Simulation summary

[PBE] HgSO4 (F-43m): lowest zone-center optical phonon frequency (negative if imaginary) = -148.9 cm⁻¹
[PBE] GeSiC2 (P-4m2), (001) biaxial strain, ε = -2.25%: lattice constant a = 3.107 Å, unit cell dimension c = 4.552 Å, calculated density = 4.715 g cm⁻³, mean NN distance = 1.908 Å, minimum first-shell coordination distance d_min of Si = 1.889 Å, longest Si–X distance (X = first-shell neighbor) = 1.889 Å
[PBE] rock-salt ZnO (Fm-3m): maximum zone-centre phonon frequency ω_max of the modelled cell = 498.1 cm⁻¹
[PBE] delta-WN (P-6m2), +2.4% uniaxial strain along [1-100]: mean strain normal to the load axis = -0.557 %
[LDA] zinc-blende CdTe (F-43m): G_VRH = 13.25 GPa, aggregate Young's modulus Y (VRH) = 36.62 GPa, C11 = 62.30 GPa, C12 = 46.71 GPa, C44 = 18.90 GPa [measured: shear modulus 14.2 GPa, Young's modulus 37 GPa (zincblende), C11 55.7 GPa (zincblende), C12 36.81 GPa (zincblende, 298 K), C44 20 GPa (single crystal)]
[LDA] RuCoNi2 (C2/m): average volume per atom = 10.8 Å³/atom
[PET-OMat-S (machine-learned potential)] Hg2SSe (P3m1), (0001) biaxial strain, ε = -2.4%: average volume per atom = 28.1 Å³/atom
[PBEsol] matlockite-type BaFCl (P4/nmm) (remark: without LO-TO splitting): highest-frequency Γ mode without LO–TO splitting = 283 cm⁻¹
[mBJ] SnHfCd4O8 (P2/m): average electron effective mass = 0.32 mₑ
[PBE] TiSnPb2O6 (P4/mmm) (remark: doubtful): average electron effective mass = 0.75 mₑ
[LDA] Pd3Sn (P-6m2) (remark: doubtful): average DOS within approximately ±0.2 eV of the Fermi level = 0.707 states/eV per atom
[PBE] Sr2HfSnO6 (P4/m): bulk modulus K = 148 GPa
[PBEsol] Ga4ZnCdO8 (F-43m): average electron effective mass = 0.21 mₑ
[PBE+D3(BJ)] MoWS3Se (Cm), (100) biaxial strain, ε = -3%: harmonic average of the effective mass of holes over crystal directions = 0.950 mₑ, total energy per atom referenced to zero strain = 30.02 meV atom⁻¹, mean in-plane stress (negative in compression) = -9.252 GPa
[PW91] MoTe2, isolated sheet: EA = 3.89 eV
[PBE] TiHfSi2O8 (I-4m2), (001) biaxial strain, ε = -1.2%: perpendicular strain ε⊥ along the (001) normal = 0.898 %